Relaxed structures from a DFT study of an O vacancy near the interface of Al2O3 on cation-terminated In0.5Ga0.5As(001)

They can include metastable forms and reference structures, such as a clean host or a free molecule. Learned potentials proposed many of the starting structures, and made any amorphous part.

A reaction's end (Al58As48Ga28H4In28O97, charge +2), relaxed in r2SCAN:
263
Lattice="11.849 0 0 0 11.7451 0 0.4268 0.5867 31.418" pbc="T T T"
In 6.554 5.628 0.026
In 0.533 0.066 0.124
Ga 9.1 3.109 0.091
O 7.942 10.596 0.154
Ga 2.703 3.296 0.266
In 11.449 6.582 0.299
In 6.165 0.028 0.474
Ga 2.957 9.117 0.878
Ga 9.014 9.257 0.882
As 4.418 4.726 1.513
As 7.674 1.79 1.659
As 10.272 4.677 1.659
As 1.576 7.432 1.841
As 7.562 7.452 1.756
As 1.728 1.654 1.852
As 10.592 10.755 1.91
As 4.456 10.596 2.017
In 0.066 3.192 3.125
In 5.949 3.244 3.077
Ga 9.05 0.348 3.228
Ga 3.129 6.048 3.197
Ga 8.906 6.044 3.246
In 6.028 8.934 3.301
In 0.119 9.079 3.335
Ga 3.043 0.316 3.411
As 1.714 4.601 4.634
As 7.669 10.515 4.624
As 4.494 1.774 4.723
As 10.334 1.814 4.721
As 7.543 4.601 4.695
As 10.321 7.539 4.676
As 4.357 7.559 4.736
As 1.716 10.518 4.804
In 6.064 0.212 6.128
In 0.118 6.09 6.11
Ga 8.982 9.042 6.126
In 11.908 0.277 6.161
Ga 3.059 3.184 6.155
Ga 8.94 3.199 6.182
In 5.994 6.101 6.17
Ga 3.05 9.045 6.231
As 1.688 1.724 7.624
As 7.612 1.695 7.643
As 4.397 4.64 7.643
As 10.342 4.656 7.613
As 1.667 7.559 7.642
As 7.6 7.597 7.61
As 4.441 10.528 7.633
As 10.323 10.514 7.611
Ga 3.05 0.246 9.067
Ga 8.971 0.222 9.089
In 6.001 3.167 9.089
In 11.918 3.171 9.088
Ga 3.033 6.097 9.088
Ga 8.977 6.127 9.052
In 6.002 9.041 9.1
In 11.9 9.035 9.076
As 7.617 4.662 10.53
As 1.658 10.518 10.517
As 4.4 1.706 10.56
As 10.336 1.686 10.569
As 1.65 4.66 10.563
As 4.408 7.541 10.559
As 10.319 7.56 10.569
As 7.599 10.507 10.567
Ga 2.998 9.02 11.933
In 6.032 0.27 12.016
Ga 3.019 3.187 11.978
Ga 8.967 3.191 11.983
In 6.037 6.104 12.034
Ga 8.933 9.008 12.006
In 11.929 11.952 12.033
In 11.909 6.104 12.056
As 4.383 10.465 13.356
As 1.665 1.742 13.464
As 7.613 1.779 13.487
As 4.413 4.617 13.464
As 10.329 4.601 13.534
As 1.642 7.625 13.506
As 10.27 10.475 13.467
As 7.611 7.559 13.567
Ga 3.06 6.126 14.846
Ga 3.064 11.949 14.76
In 5.972 9.121 14.901
Ga 8.967 12.012 14.887
In 5.94 3.139 14.991
In 11.895 3.113 15.021
Ga 8.942 6.008 15.009
In 11.774 8.985 14.976
As 1.547 10.649 16.212
As 1.792 4.629 16.328
As 7.428 10.757 16.325
As 4.49 1.416 16.366
As 4.405 7.585 16.377
As 10.35 1.552 16.495
As 7.575 4.528 16.538
As 10.287 7.452 16.593
Ga 2.781 9.034 17.475
Ga 8.693 9.1 17.522
Ga 3.065 2.908 17.576
In 6.303 6.444 17.75
Ga 8.846 2.83 17.948
In 0.324 6.079 17.904
In 0.419 0.447 18.015
O 1.613 7.728 18.282
In 6.064 0.378 18.351
O 7.313 8.126 18.405
O 1.557 2.182 18.52
O 7.874 1.465 18.878
O 4.241 3.337 18.985
H 9.61 3.656 19.027
O 2.652 9.956 19.132
H 2.964 6.622 19.202
O 8.681 10.132 19.173
H 3.539 6.157 19.446
O 0.619 4.777 19.626
O 5.615 10.224 19.62
O 4.194 0.707 19.655
Al 1.185 8.683 19.702
Al 7.131 9.305 19.73
O 5.812 5.918 19.801
O 11.406 9.376 19.815
Al 1.001 3.078 19.926
Al 5.428 4.187 19.965
O 11.605 11.819 19.956
Al 10.136 10.703 20.112
Al 3.93 10.753 20.115
O 6.837 3.295 20.422
Al 3.863 2.22 20.578
O 12.001 7.215 20.593
Al 8.104 1.669 20.665
O 11.448 2.539 20.811
O 2.426 8.317 20.968
O 2.313 2.968 21.071
O 9.511 0.495 21.161
Al 0.482 5.638 21.156
Al 3.201 6.841 21.193
O 7.21 8.262 21.197
O 4.538 3.811 21.416
Al 6.238 6.753 21.352
Al 11.014 8.479 21.42
O 6.949 0.617 21.48
O 9.622 9.703 21.529
Al 11.517 0.878 21.613
O 8.848 3.086 21.723
O 2.179 5.602 21.82
O 3.258 10.623 21.832
Al 10.518 3.365 22.062
Al 7.272 3.821 22.057
O 4.648 6.933 22.055
O 4.196 1.309 22.189
O 11.058 5.033 22.225
O 1.308 0.932 22.422
Al 3.057 4.065 22.442
O 7.014 5.542 22.376
O 9.918 7.472 22.46
Al 8.494 8.616 22.513
O 0.437 9.147 22.523
Al 2.248 9.26 22.478
Al 5.849 1.157 22.675
Al 9.24 11.423 22.817
Al 2.876 12.049 22.91
O 11.017 11.479 23.03
O 11.148 2.361 23.326
O 6.604 2.713 23.257
Al 10.303 6.124 23.525
O 2.916 8.068 23.641
O 1.664 3.779 23.651
O 4.183 4.781 23.727
O 8.541 10.039 23.685
Al 1.118 2.07 23.848
O 8.937 1.107 23.881
O 7.674 7.754 23.857
Al 11.944 10.284 23.867
Al 3.867 6.559 23.983
Al 7.208 6.099 24.126
O 1.931 10.369 24.084
O 8.966 5.213 24.215
O 6.21 0.474 24.324
O 2.837 1.275 24.417
Al 7.446 1.746 24.498
O 11.806 6.4 24.45
O 5.414 6.898 24.721
Al 1.208 5.128 24.781
Al 10.376 1.685 24.938
Al 2.476 8.982 25.116
Al 8.234 8.984 25.124
Al 5.091 4.482 25.231
O 6.823 4.752 25.205
O 11.09 9.587 25.227
O 12.154 1.414 25.27
O 2.652 5.984 25.293
O 6.424 9.584 25.402
O 9.551 7.58 25.543
Al 8.589 4.15 25.693
Al 11.465 7.794 25.736
O 10.306 3.379 25.791
Al 3.721 1.408 25.948
Al 5.481 8.21 25.94
Al 6.135 11.255 25.851
O 7.923 2.499 25.952
O 4.696 2.928 25.98
O 1.304 8.338 26.223
O 3.795 8.743 26.216
O 9.795 0.498 26.268
O 1.093 4.292 26.34
O 4.614 11.752 26.539
O 8.661 9.709 26.713
Al 10.346 10.517 26.729
O 4.584 5.303 26.843
Al 0.792 1.032 26.886
Al 11.469 3.654 27.127
Al 2.677 5.09 27.059
O 11.198 6.562 27.061
Al 9.431 6.659 27.057
O 6.658 7.458 27.065
O 12.147 11.157 27.09
O 2.442 1.464 27.182
O 8.734 5.066 27.227
O 6.995 12.072 27.19
Al 8.506 1.295 27.367
Al 2.659 8.077 27.613
Al 4.907 3.633 27.761
O 11.582 2.047 27.888
O 1.967 6.444 27.998
Al 5.659 6.316 28.102
Al 7.689 8.836 28.056
O 3.167 3.795 28.23
O 10.879 9.424 28.211
O 4.237 7.523 28.376
O 6.087 9.683 28.408
Al 5.48 12.073 28.384
O 4.966 2.059 28.482
O 8.718 2.689 28.476
O 6.286 4.616 28.471
Al 12.155 6.194 28.474
O 8.918 7.465 28.471
Al 0.434 10.363 28.635
Al 8.028 4.245 28.717
O 11.793 4.482 28.712
O 2.034 9.495 28.692
Al 3.139 1.93 28.818
O 9.31 12.075 28.829
O 3.775 11.874 29.173
Al 10.699 1.32 29.28
Al 5.246 8.537 29.427
Al 10.041 8.464 29.48
O 8.493 9.515 29.518
O 6.255 7.101 29.721
O 11.482 7.182 29.694
O 11.84 11.705 29.75
Al 3.085 10.444 29.788
Al 8.163 11.174 29.818
O 6.585 11.991 29.838
O 1.74 2.101 29.93
Al 0.667 3.514 30.058
O 8.355 4.752 30.428
O 10.916 2.642 30.565
O 4.231 9.332 30.589
H 4.134 3.195 30.695
O 1.53 4.631 31.085
O 10.488 8.795 31.198
O 2.188 10.731 31.264

A reaction's end (Al58As48Ga28H4In28O97, charge +2), relaxed in r2SCAN:
263
Lattice="11.849 0 0 0 11.7451 0 0.4268 0.5867 31.418" pbc="T T T"
In 6.548 5.636 0.026
In 0.502 0.086 0.084
Ga 9.116 3.13 0.113
O 7.918 10.59 0.156
Ga 2.699 3.317 0.263
In 11.449 6.606 0.293
In 6.162 0.05 0.474
Ga 2.944 9.146 0.862
Ga 9.012 9.271 0.884
As 4.405 4.757 1.522
As 7.667 1.815 1.664
As 10.274 4.712 1.67
As 1.705 1.672 1.834
As 1.568 7.467 1.844
As 7.552 7.473 1.755
As 10.579 10.787 1.903
As 4.439 10.629 2.007
In 0.072 3.226 3.125
In 5.943 3.279 3.078
Ga 9.043 0.381 3.231
Ga 3.124 6.091 3.202
Ga 8.901 6.081 3.249
In 6.02 8.973 3.29
In 0.113 9.123 3.329
Ga 3.029 0.356 3.399
As 1.702 4.651 4.642
As 7.652 10.561 4.626
As 4.476 1.818 4.719
As 10.323 1.862 4.721
As 7.532 4.646 4.697
As 4.348 7.613 4.739
As 10.308 7.592 4.675
As 1.704 10.568 4.802
In 6.051 0.27 6.127
In 0.106 6.152 6.112
Ga 8.973 9.098 6.125
In 11.903 0.335 6.159
Ga 3.054 3.239 6.156
Ga 8.933 3.253 6.183
In 5.989 6.158 6.167
Ga 3.044 9.106 6.231
As 1.678 1.786 7.629
As 7.594 1.761 7.645
As 4.388 4.705 7.644
As 10.323 4.726 7.616
As 1.655 7.633 7.644
As 7.589 7.662 7.613
As 4.425 10.597 7.641
As 10.312 10.579 7.611
Ga 3.04 0.319 9.082
Ga 8.964 0.296 9.082
In 5.993 3.241 9.096
In 11.917 3.255 9.079
Ga 3.025 6.173 9.08
Ga 8.961 6.2 9.061
In 5.997 9.116 9.097
In 11.899 9.121 9.081
As 1.639 10.611 10.546
As 4.384 1.793 10.576
As 10.322 1.78 10.553
As 1.647 4.745 10.559
As 7.589 4.752 10.551
As 4.389 7.629 10.554
As 10.322 7.637 10.567
As 7.591 10.588 10.564
Ga 2.988 9.099 11.946
In 11.923 0.348 12.042
In 6.029 0.356 12.013
Ga 3.007 3.286 11.993
Ga 8.966 3.283 11.976
Ga 8.94 9.095 11.989
In 5.985 6.19 12.051
In 11.919 6.193 12.058
As 4.361 10.572 13.354
As 10.264 10.592 13.444
As 1.629 1.901 13.506
As 7.6 1.89 13.476
As 4.353 4.725 13.518
As 10.35 4.681 13.531
As 7.609 7.644 13.535
As 1.656 7.686 13.535
Ga 3.061 0.357 14.74
Ga 8.959 0.381 14.86
In 11.828 9.143 14.923
In 5.955 9.188 14.854
In 5.945 3.272 14.987
Ga 8.932 6.077 14.96
Ga 2.99 6.176 14.979
In 11.905 3.292 15.133
As 1.601 10.765 16.199
As 4.476 1.567 16.34
As 7.384 10.874 16.255
As 4.495 7.608 16.38
As 10.345 1.634 16.504
As 7.648 4.584 16.527
As 10.225 7.665 16.456
As 1.649 4.842 16.628
Ga 2.938 9.15 17.362
Ga 8.68 9.273 17.449
Ga 3.019 2.95 17.636
In 6.459 6.521 17.745
In 0.376 0.499 18.001
Ga 8.887 2.872 18.022
In 11.955 6.625 18.099
O 1.644 8.024 18.178
In 6.096 0.464 18.254
O 7.396 8.235 18.383
O 1.661 2.054 18.637
O 7.869 1.537 18.938
O 4.238 3.462 18.983
H 9.63 3.771 19.051
O 2.884 10.09 19.076
O 8.775 10.238 19.108
H 1.624 4.824 19.253
O 4.382 0.768 19.606
Al 1.451 9.082 19.56
H 3.414 5.999 19.698
O 5.773 10.305 19.691
O 0.916 4.465 19.81
O 6.006 5.969 19.77
O 11.571 9.3 19.779
Al 7.261 9.351 19.768
Al 4.675 4.852 19.886
O 11.716 11.748 19.98
Al 10.238 10.642 20.116
Al 4.105 10.847 20.148
Al 1.241 2.715 20.199
O 11.757 6.852 20.346
Al 4.44 2.256 20.639
Al 8.044 1.478 20.75
O 11.489 2.496 20.845
O 6.323 2.285 20.905
O 2.303 8.302 20.91
O 9.611 0.485 21.124
Al 3.144 6.842 21.145
O 2.678 2.854 21.18
Al 0.474 5.484 21.237
O 7.259 8.24 21.186
Al 11.057 8.305 21.276
O 4.751 4.053 21.433
Al 6.28 6.756 21.382
O 9.66 9.496 21.351
O 8.623 3.084 21.546
Al 11.439 0.822 21.677
O 3.222 10.613 21.777
O 2.148 5.615 21.924
O 7.379 11.945 21.922
Al 10.338 3.265 21.998
Al 6.854 3.672 21.981
O 4.629 6.918 21.988
O 4.379 1.151 22.192
O 11.007 4.891 22.229
O 6.982 5.441 22.348
O 1.292 0.924 22.379
O 9.973 7.364 22.432
Al 3.114 4.053 22.499
Al 8.577 8.546 22.475
O 0.383 9.017 22.472
Al 2.193 9.248 22.457
Al 6.037 1.055 22.683
Al 9.014 11.507 22.826
Al 2.915 12.088 22.825
O 10.902 11.404 23.022
O 11.066 2.28 23.269
O 6.565 2.674 23.405
Al 10.307 6.03 23.511
O 1.643 3.743 23.626
O 2.905 8.048 23.592
O 8.617 9.954 23.639
Al 1.095 2.037 23.825
O 4.195 4.744 23.756
O 7.689 7.677 23.796
Al 11.831 10.171 23.799
O 8.886 1.168 23.966
Al 3.855 6.543 23.953
O 1.827 10.296 24.032
Al 7.273 6.006 24.071
O 8.977 5.153 24.223
O 2.841 1.263 24.363
O 11.797 6.339 24.437
O 6.237 12.172 24.407
Al 7.384 1.751 24.659
O 5.392 6.853 24.71
Al 1.211 5.093 24.773
Al 10.359 1.663 24.946
Al 2.437 8.95 25.078
Al 8.234 8.926 25.084
O 6.843 4.751 25.241
O 11.06 9.522 25.227
O 12.14 1.422 25.255
Al 5.111 4.5 25.264
O 2.652 5.957 25.275
O 6.424 9.525 25.379
O 9.523 7.525 25.541
Al 8.592 4.13 25.719
Al 11.445 7.746 25.721
O 10.3 3.354 25.785
Al 3.729 1.387 25.914
Al 5.462 8.163 25.921
Al 6.134 11.187 25.89
O 4.7 2.921 25.984
O 7.892 2.514 26.098
O 1.287 8.292 26.201
O 3.771 8.725 26.175
O 1.094 4.271 26.334
O 9.786 12.223 26.287
O 4.609 11.733 26.549
O 8.643 9.676 26.683
Al 10.331 10.485 26.712
Al 0.777 1.018 26.872
O 4.583 5.293 26.868
O 2.435 1.451 27.144
Al 11.464 3.646 27.121
Al 2.671 5.074 27.06
O 11.188 6.539 27.061
Al 9.421 6.632 27.068
O 6.641 7.435 27.069
O 12.135 11.14 27.064
O 6.991 12.04 27.217
O 8.764 5.025 27.26
Al 8.506 1.258 27.408
Al 2.639 8.071 27.589
Al 4.91 3.611 27.769
O 11.58 2.043 27.88
O 1.959 6.432 27.992
Al 7.673 8.817 28.034
Al 5.657 6.295 28.11
O 3.162 3.775 28.223
O 10.852 9.427 28.215
O 4.222 7.525 28.353
O 6.069 9.678 28.389
Al 5.456 12.051 28.386
O 4.958 2.041 28.493
O 6.311 4.581 28.469
Al 12.148 6.188 28.476
O 8.905 7.451 28.47
O 8.843 2.65 28.557
Al 0.398 10.384 28.631
Al 8.058 4.202 28.739
O 11.793 4.475 28.706
O 1.998 9.489 28.676
Al 3.123 1.912 28.789
O 9.281 12.031 28.84
O 3.745 11.861 29.157
Al 10.609 1.385 29.26
Al 5.223 8.534 29.41
Al 10.02 8.46 29.478
O 8.455 9.486 29.519
O 6.221 7.089 29.725
O 11.464 7.176 29.692
O 11.797 11.745 29.724
Al 3.051 10.433 29.768
Al 8.126 11.143 29.822
O 6.554 11.973 29.848
O 1.749 2.108 29.925
Al 0.672 3.518 30.053
O 8.356 4.747 30.442
O 10.925 2.661 30.587
O 4.207 9.333 30.573
H 4.154 3.241 30.705
O 1.527 4.648 31.074
O 10.48 8.811 31.191
O 2.159 10.739 31.246

A reaction's end (Al58As48Ga28H4In28O97, charge +2), relaxed in r2SCAN:
263
Lattice="11.849 0 0 0 11.7451 0 0.4268 0.5867 31.418" pbc="T T T"
In 6.507 5.647 0.007
In 0.508 0.046 0.127
Ga 9.066 3.116 0.09
O 7.93 10.619 0.167
Ga 2.697 3.29 0.269
In 11.399 6.631 0.322
In 6.144 0.045 0.487
Ga 2.936 9.109 0.864
Ga 8.995 9.283 0.91
As 4.397 4.741 1.516
As 7.655 1.806 1.668
As 10.254 4.688 1.651
As 7.541 7.464 1.748
As 1.714 1.652 1.847
As 1.555 7.444 1.851
As 10.582 10.771 1.932
As 4.43 10.598 2.003
In 0.067 3.215 3.119
In 5.942 3.275 3.086
Ga 9.044 0.377 3.244
Ga 3.121 6.068 3.207
Ga 8.896 6.062 3.243
In 6.021 8.959 3.3
Ga 3.038 0.331 3.411
In 0.121 9.103 3.356
As 1.71 4.624 4.64
As 7.663 10.542 4.627
As 4.492 1.796 4.72
As 10.336 1.848 4.724
As 7.542 4.629 4.7
As 4.356 7.586 4.738
As 10.314 7.561 4.677
As 1.719 10.547 4.816
In 6.073 0.254 6.138
In 0.125 6.129 6.12
Ga 8.989 9.077 6.131
In 11.92 0.321 6.17
Ga 3.07 3.217 6.161
Ga 8.951 3.238 6.191
In 6.007 6.143 6.176
Ga 3.064 9.081 6.242
As 7.626 1.737 7.649
As 1.704 1.764 7.633
As 4.414 4.681 7.645
As 10.353 4.697 7.622
As 1.682 7.603 7.648
As 7.614 7.639 7.617
As 4.456 10.569 7.641
As 10.337 10.553 7.611
Ga 3.073 0.294 9.082
Ga 8.999 0.272 9.094
In 6.025 3.22 9.1
In 11.946 3.227 9.097
Ga 3.065 6.152 9.094
Ga 9 6.179 9.065
In 6.03 9.095 9.111
In 11.93 9.096 9.085
As 7.637 4.721 10.542
As 1.681 10.58 10.538
As 10.368 1.738 10.571
As 4.427 1.758 10.57
As 1.691 4.716 10.56
As 4.431 7.609 10.572
As 10.359 7.612 10.571
As 7.636 10.558 10.572
In 6.072 0.324 12.019
Ga 3.055 3.25 11.99
Ga 9.012 3.258 11.981
In 6.061 6.173 12.05
Ga 3.03 9.092 11.964
Ga 8.987 9.071 12.01
In 11.971 0.289 12.062
In 11.977 6.178 12.057
As 4.412 10.557 13.382
As 1.694 1.841 13.497
As 7.658 1.842 13.472
As 4.426 4.694 13.479
As 10.408 4.661 13.51
As 1.695 7.684 13.539
As 10.33 10.53 13.483
As 7.673 7.618 13.556
Ga 3.118 0.333 14.795
Ga 9.018 0.336 14.873
Ga 3.066 6.159 14.918
In 6.01 9.164 14.874
In 6.003 3.238 14.961
Ga 9.055 6.085 14.979
In 11.847 9.059 15.016
In 11.952 3.233 15.084
As 1.642 10.731 16.23
As 7.454 10.829 16.275
As 4.513 1.616 16.392
As 7.734 4.55 16.448
As 4.534 7.578 16.382
As 10.402 1.608 16.504
As 1.742 4.781 16.478
As 10.354 7.526 16.613
Ga 2.936 9.079 17.402
Ga 8.741 9.183 17.458
Ga 3.082 3.065 17.684
In 6.529 6.439 17.684
In 0.475 0.54 18.015
Ga 8.927 2.88 17.984
In 6.121 0.495 18.239
In 0.323 6.266 18.202
O 1.668 7.914 18.217
O 7.376 8.21 18.379
O 1.671 2.174 18.616
O 7.874 1.58 18.927
H 3.144 5.706 18.942
H 9.668 3.767 19.027
H 3.463 6.388 19.03
O 4.189 3.662 19.116
O 2.842 10.046 19.106
O 8.767 10.238 19.088
O 4.352 0.847 19.614
Al 1.399 8.969 19.575
O 0.845 4.699 19.704
O 6.282 5.717 19.674
Al 7.233 9.394 19.706
O 5.748 10.366 19.654
O 11.552 9.383 19.784
O 11.696 11.814 19.955
Al 1.192 3.014 20.082
Al 4.695 5.05 20.097
Al 10.226 10.701 20.08
Al 4.063 10.909 20.092
O 11.814 7.02 20.427
Al 4.39 2.382 20.616
Al 8.05 1.554 20.731
O 11.507 2.569 20.838
O 6.326 2.346 20.919
O 2.288 8.4 21.014
O 9.61 0.561 21.104
O 4.592 6.7 21.143
O 2.581 2.952 21.188
Al 0.482 5.562 21.176
Al 6.395 6.741 21.152
O 7.242 8.295 21.153
Al 11.015 8.392 21.275
O 9.631 9.603 21.366
Al 11.455 0.885 21.603
O 8.622 3.159 21.553
O 4.723 4.059 21.554
Al 3.065 7.109 21.817
O 3.205 10.749 21.781
O 2.14 5.642 21.937
O 7.376 12.017 21.907
Al 10.354 3.338 21.975
Al 6.856 3.745 21.969
O 4.37 1.316 22.183
O 11.003 4.973 22.202
O 6.938 5.531 22.33
O 1.256 0.946 22.405
O 9.932 7.444 22.424
Al 2.074 9.486 22.404
Al 3.055 4.115 22.525
Al 8.548 8.63 22.471
O 0.315 9.123 22.488
Al 6.034 1.168 22.62
Al 2.929 0.526 22.751
Al 9.015 11.568 22.787
O 10.89 11.499 23.028
O 11.049 2.386 23.294
O 6.534 2.781 23.428
Al 10.268 6.076 23.457
O 2.96 7.868 23.481
O 8.619 10.033 23.648
O 1.615 3.771 23.695
Al 1.027 2.07 23.821
O 7.708 7.759 23.81
Al 11.753 10.236 23.831
O 8.868 1.222 23.942
O 4.102 4.84 23.872
Al 7.203 6.104 24.053
O 1.801 10.218 24.064
O 8.939 5.224 24.211
O 6.2 0.499 24.368
O 2.81 1.268 24.363
O 11.723 6.362 24.461
Al 3.783 6.491 24.525
Al 7.372 1.792 24.629
O 5.44 6.974 24.589
Al 1.051 5.051 24.84
Al 10.327 1.699 24.93
Al 2.369 8.863 25.024
Al 8.261 8.992 25.084
Al 5.161 4.292 25.197
O 6.813 4.81 25.216
O 12.1 1.419 25.254
O 11.016 9.557 25.254
O 6.434 9.6 25.355
O 2.424 5.963 25.46
O 9.491 7.579 25.593
Al 8.557 4.179 25.691
Al 11.374 7.761 25.75
O 10.252 3.379 25.8
Al 6.124 11.254 25.846
Al 3.684 1.314 25.911
Al 5.522 8.222 25.861
O 4.71 2.809 25.988
O 3.745 8.49 26.015
O 7.845 2.56 26.073
O 1.245 8.284 26.205
O 9.743 0.513 26.279
O 1 4.207 26.398
O 4.569 11.663 26.526
O 4.526 5.256 26.735
O 8.61 9.723 26.707
Al 10.288 10.527 26.741
Al 0.739 1.028 26.871
O 6.616 7.445 27.032
O 2.407 1.422 27.15
Al 2.571 5.017 27.116
O 11.144 6.535 27.087
Al 9.374 6.651 27.088
O 12.093 11.152 27.084
Al 11.359 3.626 27.185
O 6.953 12.074 27.205
O 8.706 5.052 27.253
Al 8.47 1.3 27.403
Al 2.571 8.007 27.592
Al 4.875 3.569 27.748
O 11.533 2.017 27.904
Al 5.611 6.287 28.037
Al 7.643 8.845 28.039
O 1.895 6.393 28.063
O 3.148 3.749 28.226
O 10.822 9.418 28.216
O 4.178 7.506 28.301
O 6.238 4.585 28.415
O 6.016 9.67 28.365
Al 5.443 12.011 28.392
O 4.925 2.006 28.493
O 8.734 2.677 28.54
Al 12.073 6.167 28.521
O 8.853 7.47 28.487
O 1.982 9.457 28.65
Al 12.231 10.353 28.627
Al 7.986 4.224 28.723
Al 3.1 1.866 28.803
O 11.717 4.456 28.76
O 9.271 12.051 28.837
O 3.724 11.819 29.15
Al 10.651 1.305 29.304
Al 5.184 8.503 29.379
Al 9.979 8.472 29.493
O 8.418 9.51 29.524
O 6.179 7.062 29.674
O 11.401 7.177 29.718
Al 3.029 10.393 29.766
Al 8.127 11.168 29.841
O 11.801 11.686 29.754
O 1.713 2.071 29.917
O 6.538 11.954 29.854
Al 0.638 3.482 30.085
O 8.299 4.751 30.427
O 10.893 2.614 30.596
O 4.177 9.283 30.558
H 4.132 3.2 30.697
O 1.52 4.605 31.08
O 10.457 8.841 31.195
O 2.146 10.698 31.244
